compound & space group & functional & energy above hull [meV/atom] & cohesive energy [eV/atom] & density [g/cm³] \\
\hline
RbGa(NH2)4 & P4/n, no. 85 & r2SCAN+rVV10 & 0.0 & 3.43 & 2.79 \\